First-principles data

GaN, pair made of B incorporated on the Ga sublattice and Mn incorporated on the Ga sublattice (B_Ga–Mn_Ga), charge -1, spin 5/2, about C1 symmetry, nucleus: Ga with 4 N at 1.91 to 1.96 Å, 3.25 Å from the atom with the most spin
functional: DD-PBE0 on HSE06 geometries
remark: the isotropic part lacks core polarization
isotropic ⁶⁹Ga hyperfine coupling a: 10.1 MHz
axial ⁶⁹Ga hyperfine coupling b (A∥ = a + 2b): 0.60 MHz

beta-Ga2O3 [C2/m], Li on Ga's site next to interstitial Li, charge 0, spin 1/2, on the Ga site with 4 O at a mean 1.84 Å, about C1 symmetry, nucleus: Ga with 4 O at 1.81 to 1.88 Å, 1.88 Å from the atom with the most spin
functional: r2SCAN on HSE06 geometries
remark: a lower, rearranged state exists; the isotropic part lacks core polarization; in a test radical the isotropic part was over 25% off the all-electron value
isotropic ⁶⁹Ga hyperfine coupling a: -80.1 MHz
axial ⁶⁹Ga hyperfine coupling b (A∥ = a + 2b): 1.29 MHz

GaAs, pair made of B incorporated on the Ga sublattice and an As monovacancy (B_Ga–V_As), charge 0, spin 1/2, about Cs symmetry, nucleus: Ga with 4 As at 2.44 to 2.49 Å, 3.9 Å from the atom with the most spin, mean of 2 alike
functional: DD-PBE0 on HSE06 geometries
remark: this charge is never the stable one; the isotropic part lacks core polarization
isotropic ⁶⁹Ga hyperfine coupling a: 63.0 MHz
axial ⁶⁹Ga hyperfine coupling b (A∥ = a + 2b): 1.36 MHz

GaP, Ga antisite on the P site (Ga_P), charge 0, spin 1, about C3v symmetry, nucleus: Ga with 1 Ga at 2.35 Å and 3 P at 2.36 to 2.37 Å, 2.35 Å from the atom with the most spin
functional: r2SCAN on HSE06 geometries
remark: the ground state is unsure; the isotropic part lacks core polarization; in a test radical the isotropic part was over 25% off the all-electron value
isotropic ⁶⁹Ga hyperfine coupling a: -49.1 MHz
axial ⁶⁹Ga hyperfine coupling b (A∥ = a + 2b): -0.98 MHz